r2SCAN+rVV10 run on C12H18Br4 [No. 9] finished: mean Bader basin volume (C) = 8.4 Å³, mean Bader basin volume (H) = 6.4 Å³, mean Bader basin volume (Br) = 35.6 Å³
r2SCAN+rVV10 run on CsAgSe [Cmcm] finished: mean Bader basin volume (Cs) = 41.7 Å³, mean Bader basin volume (Ag) = 27.7 Å³, mean Bader basin volume (Se) = 43.5 Å³
r2SCAN+rVV10 run on Au1 Cl8 Tl5 [No. 82] finished: mean Bader basin volume (Tl) = 30.9 Å³, mean Bader basin volume (Au) = 21.3 Å³, mean Bader basin volume (Cl) = 28.4 Å³
DFT (r2SCAN) run on Mo2 Pt1 Ti3 [No. 65] finished: mean Bader basin volume (Ti) = 10.0 Å³, mean Bader basin volume (Mo) = 20.0 Å³, mean Bader basin volume (Pt) = 23.2 Å³
r2SCAN+rVV10 run on BaIrSi [P4/nmm] finished: mean Bader basin volume (Ba) = 38.9 Å³, mean Bader basin volume (Ir) = 22.6 Å³, mean Bader basin volume (Si) = 21.3 Å³
r2SCAN+U run on InPu2F8 [Cm] finished: mean Bader basin volume (In) = 26.8 Å³, mean Bader basin volume (Pu) = 16.1 Å³, mean Bader basin volume (F) = 14.3 Å³
DFT (r2SCAN) run on L21 Ni2TiIn finished: mean Bader basin volume (Ni) = 14.6 Å³, mean Bader basin volume (Ti) = 10.2 Å³, mean Bader basin volume (In) = 16.5 Å³
DFT (r2SCAN) run on AcIrSbO [P4/nmm] finished: mean Bader basin volume (Ac) = 23.0 Å³, mean Bader basin volume (Ir) = 22.8 Å³, mean Bader basin volume (Sb) = 25.6 Å³, mean Bader basin volume (O) = 14.4 Å³
DFT (r2SCAN) run on Ge2 O6 Sr1 Zn1 [No. 15] finished: mean Bader basin volume (Sr) = 16.8 Å³, mean Bader basin volume (Zn) = 11.9 Å³, mean Bader basin volume (Ge) = 8.1 Å³, mean Bader basin volume (O) = 16.6 Å³
r2SCAN+rVV10 run on Ba1 Br6 Ca1 Cd1 [No. 163] finished: mean Bader basin volume (Ba) = 29.0 Å³, mean Bader basin volume (Ca) = 13.7 Å³, mean Bader basin volume (Cd) = 17.0 Å³, mean Bader basin volume (Br) = 41.5 Å³
r2SCAN+U+rVV10 run on Cl5 Pu1 V1 [No. 11] finished: mean Bader basin volume (Pu) = 19.3 Å³, mean Bader basin volume (V) = 11.6 Å³, mean Bader basin volume (Cl) = 28.7 Å³
DFT (r2SCAN) run on In6 Pt3 Sr1 [No. 11] finished: mean Bader basin volume (Sr) = 20.5 Å³, mean Bader basin volume (Pt) = 27.0 Å³, mean Bader basin volume (In) = 22.1 Å³
DFT (r2SCAN) run on As1 Mg2 Rh2 [No. 127] finished: mean Bader basin volume (Mg) = 6.1 Å³, mean Bader basin volume (Rh) = 24.8 Å³, mean Bader basin volume (As) = 21.0 Å³
DFT (r2SCAN) run on In3 Pt3 Sr1 [No. 176] finished: mean Bader basin volume (Sr) = 17.8 Å³, mean Bader basin volume (Pt) = 25.7 Å³, mean Bader basin volume (In) = 23.8 Å³
DFT (r2SCAN) run on In1 Rh1 Ru1 Sc1 [No. 216] finished: mean Bader basin volume (Sc) = 9.8 Å³, mean Bader basin volume (Ru) = 19.9 Å³, mean Bader basin volume (Rh) = 19.8 Å³, mean Bader basin volume (In) = 15.9 Å³
DFT (r2SCAN) run on Ag3 Ba3 Ga8 [No. 71] finished: mean Bader basin volume (Ba) = 25.4 Å³, mean Bader basin volume (Ag) = 23.5 Å³, mean Bader basin volume (Ga) = 21.8 Å³